Computed values

## Al3Sb2As (space group P3m1), (11-20) facet, 4.3-Å-thick slab
PBE results
electron affinity: 3.69 eV